1. In<sub>2</sub>Al<sub>3</sub>GaP<sub>4</sub>As<sub>2</sub> [C2, No. 5]: r2SCAN+SOC ΔE<sub>f</sub> -0.54 eV/atom